Compound  System  Theory  Remark  Result
TiN(111), with a full layer of O in the places of the next N, and H on one O in three  reaction O-H* + AlMe2(OiPr) → O-AlMe(OiPr)* + CH4 (AlMe2(OiPr) = isopropoxodimethylaluminium), 0.93 nm² cell  optB88-vdW//r2SCAN+rVV10  r2SCAN+rVV10 missed its lab check on barriers  transition-state energy (relative to the separated reactants) -1.95 eV
amorphous Si₄₀O₄₀N₁₈C₁₀H₁₄ cell representing SiOCN with 11 at.% H  reaction Si-O + H2O → Si-OH + H-O of one molecule with one Si-O bond, at one 1.67 Å bond picked for a low product, with the attacked Si bonded to 3 O and 1 C, and the leaving O to 2 Si at an angle of 172° to the bond  r2SCAN+rVV10  barely checked against measurements; the glass is a bond-switching model; probably about 0.2 eV too low, to judge by coupled cluster on molecules  transition-state energy (relative to the free gas and the empty glass) 0.99 eV; activation barrier (from the molecule's lowest state beside the bond) 1.60 eV
non-crystalline SiO₂ with 4.1 surface OH groups per square nanometer  reaction O-[C4H12NSi]* + Ru(acac)3 → O-Ru(acac)2* + [C4H12NSi]acac (Ru(acac)3 = tris(acetylacetonato)ruthenium) at a full inhibitor layer of bis(dimethylamino)dimethylsilane (bound by SiMe2(NMe2)2 + H* → SiC4H12N* + C2H7N; 2.1 per nm²), 1.45 nm² cell  r2SCAN+rVV10  not checked against measurements; a higher saddle may lie on the way; one patch of a glass that a learned potential made; the slab has a lower form  transition-state energy (relative to the separated reactants) 2.66 eV
amorphous Si₃N₄ with surface densities of 4.3 NH₂ and 4.3 NH per nm²  reaction [C5H9O2]* + MoCl5 → Cl* + [C5H9O2]MoCl4 at a full inhibitor layer of pivalic acid (bound by tBuCOOH + NH2* → C5H9O2* + NH3; 3.4 per nm²), less one molecule per cell,, 1.16 nm² cell  optB88-vdW//r2SCAN+rVV10  not checked against measurements; its edge-sharing tetrahedra may be unusually reactive; one patch of a glass that a learned potential made; the slab has a lower form  transition-state energy (relative to the separated reactants) 1.52 eV; activation barrier (from the adsorbed state) 2.82 eV; reaction energy (from the separated reactants to the adsorbed products) -0.73 eV; reaction energy (from the separated reactants to the separated products) 0.08 eV
amorphous HfO2 with 6.7 OH per nm²  reaction MoCl5 → MoCl4* + Cl* at a full inhibitor layer of ethanol (bound by EtOH + OH* → C2H5O* + H2O; 5.9 per nm²), 1.19 nm² cell  rev-vdW-DF2//r2SCAN+rVV10  not checked against measurements; from a constrained structure, not a true saddle; one patch of a glass that a learned potential made  transition-state energy (relative to the separated reactants) 0.96 eV; activation barrier (from the adsorbed state) 1.58 eV; shift of the transition-state energy by the inhibitor (inhibited less uninhibited surface, each at its best site) 3.12 eV
bare W(110) slab  reaction Hf(NMe2)4 → Hf(NMe2)3* + NMe2* (Hf(NMe2)4 = tetrakis(dimethylamido)hafnium) at a full inhibitor layer of bis(dimethylamino)dimethylsilane (bound by SiMe2(NMe2)2 → SiC4H12N* + C2H6N*; 1.3 per nm²), 1.48 nm² cell  optB88-vdW//r2SCAN+rVV10  not checked against measurements; an unconfirmed saddle; the inhibitors move aside, over an unknown barrier  transition-state energy (relative to the separated reactants) 1.43 eV; activation barrier (from the adsorbed state) 2.35 eV; shift of the transition-state energy by the inhibitor (inhibited less uninhibited surface, each at its best site) 4.39 eV
amorphous TiO2 with 4.1 OH per nm²  reaction O-[C4H12NSi]* + Ru(EtCp)2 → O-Ru(EtCp)* + [C4H12NSi]EtCp* (Ru(EtCp)2 = bis(ethylcyclopentadienyl)ruthenium) at a full inhibitor layer of bis(dimethylamino)dimethylsilane (bound by SiMe2(NMe2)2 + H* → SiC4H12N* + C2H7N; 2.0 per nm²), 1.46 nm² cell  rev-vdW-DF2//r2SCAN+rVV10  not checked against measurements; one patch of a glass that a learned potential made  transition-state energy (relative to the separated reactants) 2.66 eV; activation barrier (from the adsorbed state) 3.36 eV; reaction energy (from the separated reactants to the adsorbed products) 1.77 eV
amorphous WO3 with 4.1 OH per nm² (a model of tungsten's native oxide)  reaction O-H* + Ru(tmm)(CO)3 → O-Ru(CO)3(tmm·H)* (Ru(tmm)(CO)3 = tricarbonyl(trimethylenemethane)ruthenium) at a full inhibitor layer of trimethoxy(propyl)silane (bound by Si(nPr)(OMe)3 + H* → SiC5H13O2* + CH4O; 2.0 per nm²), less one molecule per cell,, 1.46 nm² cell  r2SCAN+rVV10  not checked against measurements; an unconfirmed saddle; one patch of a glass that a learned potential made  transition-state energy (relative to the separated reactants) 0.12 eV; activation barrier (from the adsorbed state) 0.94 eV; shift of the transition-state energy by the inhibitor (inhibited less uninhibited surface, each at its best site) -0.10 eV
Cu₂O(100) with 5.6 bridging OH/nm² (model of native copper oxide)  reaction Hf(NMe2)4 → Hf(NMe2)3* + NMe2* (Hf(NMe2)4 = tetrakis(dimethylamido)hafnium) at a full inhibitor layer of bis(dimethylamino)dimethylsilane (bound by SiMe2(NMe2)2 + H* → SiC4H12N* + C2H7N; 1.4 per nm²), 1.43 nm² cell  rev-vdW-DF2//r2SCAN+rVV10  not checked against measurements; from a constrained structure, not a true saddle  transition-state energy (relative to the separated reactants) 1.31 eV; activation barrier (from the adsorbed state) 2.05 eV
Al₂SiO₅ glass  reaction Si-O + NH3 → Si-NH2 + H-O of one molecule with one Si-O bond, at one 1.57 Å bond picked for a low transition state, with the attacked Si bonded to 4 O, and the leaving O to 1 Si and 1 Al at an angle of 147° to the bond  PBE0-D3(BJ) on r2SCAN+rVV10 geometries  barely checked against measurements; a learned potential made the glass; other bonds change too; probably about 0.2 eV too low, to judge by coupled cluster on molecules; the search is unsure in glasses with a metal; the attacked bond doesn't fully break  transition-state energy (relative to the free gas and the empty glass) 0.67 eV
MgSiO₃ glass  reaction Mg-O + H2O → Mg-OH + H-O of one molecule with one Mg-O bond, at one 1.91 Å bond picked for a low transition state, with the attacked Mg bonded to 5 O, and the leaving O to 1 Si and 2 Mg at angles of 88° and 170° to the bond  r2SCAN+rVV10  barely checked against measurements; a learned potential made the glass; other bonds change too; probably about 0.2 eV too low, to judge by coupled cluster on molecules; the search is unsure in glasses with a metal; the attacked bond doesn't fully break  transition-state energy (relative to the free gas and the empty glass) -0.87 eV
bare Cu(111)  reaction Ru(tmm)(CO)3 → Ru(tmm)(CO)2* + CO* (Ru(tmm)(CO)3 = tricarbonyl(trimethylenemethane)ruthenium) at a full inhibitor layer of hexanethiol (bound by HexSH → C6H13S* + ½ H2; 6.1 per nm²), less one molecule per cell,, 1.48 nm² cell  r2SCAN+rVV10  not checked against measurements; an unconfirmed saddle; the inhibitors move aside, over an unknown barrier  transition-state energy (relative to the separated reactants) 1.99 eV; activation barrier (from the adsorbed state) 2.56 eV; shift of the transition-state energy by the inhibitor (inhibited less uninhibited surface, each at its best site) 2.75 eV